crystal; symmetry; case; method; remark; result
non-crystalline In–Ga–Zn oxide with [In]:[Ga]:[Zn] = 1:3:6; -; "Zn atom (bonded to 5 O; 3.91 Å from the defect) at an O vacancy with one H 4.0 Å away (charge -1; as H on metal; the missing O was bonded to 2 Ga and 2 Zn; the metals nearest to the vacant site are Ga at 1.3 Å, Zn at 1.8 Å, Zn at 2.0 Å, Zn at 3.1 Å and Ga at 3.6 Å)"; HSE06 on r2SCAN geometries; "such values missed their lab check; a learned potential made the glass; metals trap two of the electrons, and in HSE06 such forms are almost never as stable as charge +1; includes a lasting rearrangement of the glass"; electric quadrupole interaction constant C_Q(⁶⁷Zn) 17.4 MHz
4H-SiC; P63mc; Ga on Si's site next to Si on C's site, 4H polytype, charge 0, Cs symmetry; PBEsol at r2SCAN's lattice; -; average distance between the defect Si atom and 3 neighboring Si atoms 2.159 angstrom
clean (111) surface of rhodium; -; band of the W-Cl stretch of Cl bonded to W (one mode per cell) at the reacting site after the step WCl5 → WCl4* + Cl*, 1.0 nm² cell; rev-vdW-DF2; the product may have lower forms; bond length averaged over the stretching bonds 2.291 angstrom
cubic AlAs; -; fluorine interstitial defect (F_i), charge -1, no free-carrier scattering, 1e20 defects/cm³; r2SCAN + T-matrix and Boltzmann transport; "this method missed its lab check on dopants that give free carriers; the defect's scattering is probably a little low"; "κph at T = 200 K 63.3 W/mK; κph at T = 400 K 35.7 W/mK; κph at T = 600 K 25.3 W/mK"
layered hexagonal (held flat) Zn0.67Mg0.33O with Sr on 4.17% of the cation sites; -; stress-free, one quasi-random Zn30Mg16Sr2O48 cell; r2SCAN+rVV10; not checked against measurements; energy difference from the wurtzite phase, E − E_wurtzite 56.1 meV per formula unit
β-Ga2O3; C2/m; hydrogen-beryllium pair (H_i–Be_Ga), charge +1, spin 1/2, on the Ga site with 4 O at a mean 1.84 Å, about C1 symmetry, nucleus: Ga with 4 O at 1.82 to 1.87 Å, 3.36 Å from the atom with the most spin; DD-PBE0 on HSE06 geometries; -; "⁶⁹Ga quadrupole coupling constant 21.7 MHz; Voronoi atomic spin population ρ -0.002 electrons"
amorphous In-Ga-Zn oxide (In:Ga:Zn = 2:1:3); -; "In atom (bonded to 5 O; 3.11 Å from the defect) at an O vacancy (charge 0; the missing O was bonded to 2 In and 1 Zn; nearest metals In at 1.7 Å, In at 2.2 Å, Zn at 2.4 Å, In at 3.0 Å and In at 3.1 Å)"; LAK on r2SCAN geometries; "such values missed their lab check, which had only other elements; a learned potential made the glass"; C_Q(¹¹⁵In) -287 MHz
Mn at a Mo site of the coincidence interface joining the (110) face of tetragonal MoSi2 to the (0001) face of β-Si3N4; -; most stable site, one solute atom per 0.53 nm², matched at 3:1 surface cells, rotated by 29.9°, Si3N4 strained by 3.1% and 2.8%; r2SCAN meta-GGA; an idealized interface, with no sites tried inside the Si3N4; "distance between the manganese solute and its closest silicon neighbor 2.30 angstrom; distance between the manganese solute and its closest molybdenum neighbor 3.03 angstrom; Bader charge on the Mn solute atom -0.15 e; Hirshfeld magnetic moment of the Mn solute 0.00 μB; Voronoi volume of the Mn solute 12.0 Å3"
bare TiN(100) surface; -; one impact of a neutral 50 eV Ar atom, incident at 75° from the normal, on a line that passes 1.63 Å from N at the top and 1.45 Å from Ti 0.2 Å below the top, slab at 0 K; r2SCAN molecular dynamics; "not checked against measurements; one trajectory, not a mean"; "kinetic energy of the scattered Ar 45.44 eV; final-to-initial energy ratio of scattered Ar 90.9 %; final polar angle of the scattered Ar atom relative to the surface normal 76 deg; lab-frame scattering angle of reflected Ar w.r.t. its incident direction 29 deg"
hexagonal GeO2; -; substitutional magnesium on the germanium site (Mg_Ge), net spin 1 μB at charge +1 and 0 μB at charge 0; DD-r2SCAN; "it has rearranged away from the named sites; the same atoms are lower as another defect"; "mass-weighted displacement ΔQ between charge states +1 and 0 2.87 amu^½ Å; ΔR_max between charge states +1 and 0 0.29 angstrom"
non-crystalline In-Zn oxide of metal composition In:Zn = 2:1; -; "In atom (neighbours O at 2.01, 2.07, 2.12, 2.17 and 2.40 Å; nearest metal In at 2.93 Å; 2.29 Å from the defect) at an O vacancy (charge +2; the missing O was bonded to 3 In; nearest metals In at 2.3 Å, In at 2.3 Å, In at 2.4 Å, Zn at 3.1 Å and In at 3.6 Å)"; LAK on r2SCAN geometries; "such values missed their lab check, which had only other elements; a learned potential made the glass"; "C_Q(¹¹⁵In) -337 MHz; electric-field-gradient (EFG) asymmetry η 0.08"
otherwise H-covered Si(110); -; those unreacted Si-H bonds that were held in place (8 per cell) around the step SiH3CH3(g) → SiH3* + CH3* (at two bonded surface atoms (bare Si and bare Si)), 1.3 nm² cell; finite-field PBEsol; "not checked against measurements; the product may have lower forms; each bond is taken as a local mode"; total stretching-mode intensity IIR after the reaction step (surface-normal field) 52 km/mol
Mn substituting for Si at the coincidence interface of Si-terminated NiSi2(111) with O-terminated α-quartz SiO2(0001); -; one solute atom per 0.88 nm², matched at 7:4 surface cells, rotated by 19.1°, SiO2 strained by 2.4% and 2.4%; DFT (PBEsol); "the same calculation in r2SCAN missed its lab check; an idealized interface, with no sites tried inside the SiO2; the partner has distorted; the conductor would break within itself first; the bare oxygen-rich face may have a lower form"; Rice-Wang ΔW_sep per solute, solute retained on the cleaved NiSi2 surface (< 0 embrittling) -0.73 eV
reaction Al(Me-amd)I* → AlI* + Me-amd* on Al/Cu-terminated θ-CuAl2(101); -; Me-amd: N,N'-dimethylacetamidinate; harmonic transition-state theory on rev-vdW-DF2; this method missed its lab check on barriers; "log10 of the forward rate coefficient in s⁻¹ at 200 °C 3.5; log10 of the forward rate coefficient in s⁻¹ at 300 °C 5.0; log10 of the forward rate coefficient in s⁻¹ at 400 °C 6.0; log10 of the backward rate constant in site⁻¹ s⁻¹ at 300 °C and unit coverages 7.9"
non-crystalline In–Ga–Zn oxide with [In]:[Ga]:[Zn] = 10:1:1; -; "O atom (bonded to 4 In; to 3 In without the defect; 3.18 Å from the defect) at an O vacancy (charge 0; the missing O was bonded to 2 In and 1 Ga; nearest metals Ga at 1.5 Å, In at 1.6 Å, In at 2.3 Å, In at 3.2 Å and In at 3.5 Å)"; r2SCAN meta-GGA; "such values missed their lab check; a learned potential made the glass"; "¹⁷O quadrupole coupling constant (C_Q) 2.18 MHz; electric-field-gradient (EFG) asymmetry η 0.46"
hydroxyl-covered (0001) face of alpha-Al2O3 with 15.3 bridged OH groups/nm²; -; band of the scissor of CH2 bonded to two C (one mode per cell) at the reacting site after the step O-H* + Ru(EtCp)2 → O-Ru(EtCp)* + EtCpH, 1.4 nm² cell; DFT (PBEsol); "not checked against measurements; the product may have lower forms; rough, from few k-points"; IR band intensity per simulation cell (sum over both field directions parallel to the surface) 4.3 km/mol